Computed values

Ni4Cu3 [I4/mmm], (100) surface, 4.9 Å film by HSE12s → magnetic moment per atom 0.56 Bohr magnetons per atom
MoMn2Ga(110) surface [P4/mmm, tetragonal], 8.4 Å film by DFT (r2SCAN) (remark: doubtful) → magnetic moment per atom 1.43 Bohr magnetons per atom